Simulation summary

HSEsol predicts that zinc-blende InSb (remark: of the electrons alone, at long wavelengths) has a refractive index of 3.74 and a birefringence of 0.000. As measured, it has a refractive index of 3.96 (at 10000 nm).
GGA-PBEsol predicts that β-K₂CrO₄ (remark: of the electrons alone, at long wavelengths) has a refractive index of 1.68 and a birefringence of 0.0198. Experimentally, it has a refractive index of 1.7261 (tarapacaite, anisotropic crystal).